Computed values

With r²SCAN+rVV10, we obtain for the reaction BuSH → C4H9S* + H* (by C-H scission; BuSH = butanethiol) on bare Pt(111) (1.07 nm² cell) (remark: its electronic state is in doubt) a Bader atomic charge of the Pt atom taking part in the reaction, at the transition state of 0.03 e, a Bader atomic charge of the C atom taking part in the reaction, at the transition state of -0.08 e and a Bader atomic charge of the H atom taking part in the reaction, at the transition state of 0.08 e.